Simulation summary

Calculations on O_i near the m-ZrO2(001)/a-SiO2 interface (2.4 Å into the monoclinic ZrO2 from interface 1, bonded to 1 O at charge +2, bonded to 1 Si + 1 Zr at charge -2) with DFT (r2SCAN) (remark: one site in one model; the defect moves or rebonds away from this site; the same calculation in HSE06 missed its lab check) yield a CTL (0/-2) relative to the m-ZrO2 VBM of 1.47 eV.